First-principles data

Fe1 Pd1 Pt4 [P4/mmm], ++− spin pattern by DFT (LDA) -> net magnetic moment μ 0.15 μB per atom
Mn1 Sb2 Sr1 [P4/nmm], ε_biax = +1.5% in the (001) plane, all other strains zero by HISS -> net magnetic moment μ 0.00 μB per atom
Co4N [Pm-3m], +1% uniaxial strain along [001] by MS-PBEl -> net magnetic moment μ 1.28 μB per atom
Al2 Co6 Fe3 In1 [Immm], uniaxial ε_[100] = -2.25%, ε⊥ = 0 by hybrid DFT (HSE06) -> net magnetic moment μ 1.38 μB per atom
C1 Co1 Y1 [P4_2/mmc] by HSE12s -> net magnetic moment μ 0.70 μB per atom
Co2PdPt4 [I4mm] by DFT (PBEsol) -> net magnetic moment μ 0.74 μB per atom
Hf1 La2 Ni1 O6 [R-3] by hybrid DFT (HSE06) (remark: not the ground state) -> net magnetic moment μ 0.20 μB per atom
ScMnPt2 [P4/mmm] by DFT (r2SCAN) -> net magnetic moment μ 0.98 μB per atom
Fe3 Mn2 Tl4 [P-3m1], under 12 GPa pressure by PBEsol+SOC -> net magnetic moment μ 1.48 μB per atom
Cd1 O6 Re1 Sr2 [Fm-3m] by LDA+U -> net magnetic moment μ 0.10 μB per atom
Fe8 Mn1 Pt1 [Cmmm] by DFT (r2SCAN) -> net magnetic moment μ 2.51 μB per atom
Fe3 Ni2 Pt1 Rh2 [Cm] by DFT (r2SCAN) -> net magnetic moment μ 1.61 μB per atom
Cd1 Ni2 Pd1 [P4/mmm] by LDA (VWN) -> net magnetic moment μ 0.22 μB per atom
Mn1 Pd1 [P4/mmm], +3% (001) biaxial strain by PBEsol+SOC (remark: not the ground state) -> net magnetic moment μ 2.20 μB per atom
C2 Fe1 La1 [Cc] by DFT (r2SCAN) -> net magnetic moment μ 0.30 μB per atom
Nb4CrFeB4 [P4/m] by DFT (PBEsol) -> net magnetic moment μ 0.16 μB per atom
MoZrTi2O8 [P422] by DFT (PBEsol) -> net magnetic moment μ 0.17 μB per atom
Co1 Fe2 Pt3 [Cmmm], under 5 GPa pressure by vdW-DF2 -> net magnetic moment μ 1.40 μB per atom
Cl1 Co1 O6 Rb1 [P312] by TM -> net magnetic moment μ 0.11 μB per atom
Fe6InGaB [P-6], spins ferromagnetic by hybrid DFT (HSE06) -> net magnetic moment μ 1.82 μB per atom
Mn2 Pd9 Zr1 [P4/mmm] by PBEsol+SOC -> net magnetic moment μ 0.71 μB per atom
Co3 Pd1 [P6_3/mmc], magnetic ordering: ferromagnetic by PBEsol+SOC -> net magnetic moment μ 1.40 μB per atom
Fe5 Ge2 [Ibam], -2% (001) biaxial strain by hybrid DFT (HSE06) -> net magnetic moment μ 1.92 μB per atom
Co1 Li1 Ni2 [P4/mmm], lattice parameters set to CoNi2Zn values by DFT (PBEsol) -> net magnetic moment μ 0.65 μB per atom
Al2 Fe6 N1 [P4/mmm] by DFT (LDA) -> net magnetic moment μ 0.94 μB per atom
MnGeO3 [Cmcm] by vdW-DF-cx (remark: not the ground state) -> net magnetic moment μ 1.00 μB per atom
Br1 Cl5 K2 V1 [I4mm], lattice parameters set to Tl2VCl5Br values by DFT (r2SCAN) -> net magnetic moment μ 0.11 μB per atom
Ag1 C1 Mn1 Sc2 [P4/mmm], sheared by +0.75% between the [001] and [110] axes by DFT (PBEsol) -> net magnetic moment μ 0.00 μB per atom
Cr1 Hf6 Os1 Ru4 [Immm] by DFT (PBEsol) -> net magnetic moment μ 0.08 μB per atom
H2 O5 V2 [C2/m], -2.4% (001) biaxial strain by DFT (r2SCAN) -> net magnetic moment μ 0.22 μB per atom
Cu1 Sb2 U1 [P4/nmm] by HISS -> net magnetic moment μ 0.56 μB per atom
Co2 Ni1 Pd3 [C2/m] by DFT (PBEsol) -> net magnetic moment μ 0.92 μB per atom